Formula	System	Method	Remark	Binding energy E$_b$ of the gallium 2p3/2 level with respect to the vacuum level of the surface without adsorbates (calibrated to one measured line) [eV]
β-Ga$_2$O$_3$ (010) surface without adsorbates	surface Ga atom (bonded to 3 O, and to F of the adsorbate; 0.1 Å above the adsorbate-free surface's top heavy atom) beside reacted WF6 (split into F5W (on Ga and O) and F (on Ga)), at a coverage of 0.73/nm²	r2SCAN ΔSCF on r2SCAN+rVV10 geometries	its lab check passed, but had no case like this; the surface is metastable, as it has a lower form; its calibration, in a metal, may not carry over; other products may be lower	1122.49